{"compound": "HfSi2O6", "space_group": "C222", "system": "-2.4% biaxial strain in the (100) plane", "method": "DFT-PBEsol", "remark": "doubtful", "directionally averaged hole effective mass (harmonic mean) [m_0]": 2.422}
{"compound": "ordered NiSe0.5S0.5", "space_group": "P-6m2", "method": "DFT-PBEsol", "remark": "doubtful: it includes the strain energy of another functional's geometry", "ΔEf [eV per atom]": -0.3}
{"compound": "SrPbTi2O6", "space_group": "P4/mmm", "system": "+0.75% biaxial strain in the (001) plane", "method": "DFT-PBEsol", "remark": "doubtful", "conduction-band effective mass [m_0]": 0.61}
{"compound": "CsRbSnBr3I3", "space_group": "C2", "method": "WC", "remark": "doubtful: it includes the strain energy of another functional's geometry", "ΔEf [eV per atom]": -1.2}